crystal, space group, case, theory, remark, ballistic conductance per width G/W at -0.2 eV relative to the Fermi level [G₀/nm], ballistic conductance per width G/W at -0.1 eV relative to the Fermi level [G₀/nm], ballistic conductance per width G/W at +0.1 eV relative to the Fermi level [G₀/nm], ballistic conductance per width G/W at +0.2 eV relative to the Fermi level [G₀/nm]
cubic AlSc, Pm-3m, "freestanding 0.72 nm (110) film, number of atomic layers: 3, T: 300 K, transport axis: [1-10]", RPBE on rescaled r2SCAN geometries, not checked against measurements, 5.59, 5.83, 5.12, 5.16
trigonal Al3Pd2, P-3m1, "freestanding 0.84 nm (11-20) film, number of atomic layers: 4, T: 300 K, transport axis: [1-100]", PBEsol on rescaled r2SCAN geometries, not checked against measurements, 6.94, 6.62, 7.17, 6.96
tetragonal CuAl2 (copper dialuminide), I4/mcm, "freestanding 4.8 nm (110) film, atomic layers: 45, termination: Al on both faces, as-cut spacing to next Al layer: 1.35 Å, temperature: 300 K, transport direction: [1-1-1]", PBEsol on rescaled r2SCAN geometries, not checked against measurements, 49.0, 49.0, 48.8, 47.6
orthorhombic TiSi2 (titanium disilicide), Cmcm, "freestanding 0.71 nm (001) film, number of atomic layers: 4, T: 300 K, transport axis: [100]", RPBE on rescaled r2SCAN geometries, not checked against measurements, 4.77, 4.56, 4.18, 3.29
cubic Pt (platinum), Fm-3m, "freestanding 0.68 nm (111) film, 3-atomic-layer slab, ordered O adsorption on the top side at a coverage of 7.5 × 10¹⁴ atoms/cm², conduction along [1-21] at 300 K", GGA-PBEsol, not checked against measurements, 10.4, 8.71, 9.90, 9.64